Calculated properties

1. hydroxylated (-111) surface of monoclinic HfO2 with 2.3 terminal and 2.3 bridging OH groups per nm², F atom (bonded to C, and to Hf of the surface) of intact adsorbed CH3F, coverage 0.76 per nm²: r2SCAN ΔSCF on r2SCAN+rVV10 geometries (remark: its lab check passed, but had no case like this) EB(F 1s) (adsorbate-free surface E_vac = 0, calibrated to one experimental line) 692.51 eV
2. pristine AlN(10-10), F atom (in F4Mo; bonded to Mo, and to Al of the surface; F-Mo 2.24 Å, F-surface Al 1.78 Å) of reacted MoF6 (split into F4Mo (on Al and N) and 2 × F (on Al)), coverage 1.08 per nm²: r2SCAN ΔSCF on r2SCAN+rVV10 geometries (remark: its lab check passed, but had no case like this; other products may be lower) EB(F 1s) (adsorbate-free surface E_vac = 0, calibrated to one experimental line) 690.39 eV
3. fluorinated ZnO(10-10) surface of wurtzite, 11.9 F per nm², surface F atom (bonded to Zn, and to Hf of the adsorbate; 0.3 Å below the adsorbate-free surface's top heavy atom) beside intact adsorbed HfCl4, coverage 0.75 per nm²: PBEsol ΔSCF on r2SCAN+rVV10 geometries (remark: its lab check passed, but had no case like this; the surface is metastable, as it has a lower form; at best metastable, as a reacted form is lower; a bond of the surface opens) EB(F 1s) (adsorbate-free surface E_vac = 0, calibrated to one experimental line) 691.87 eV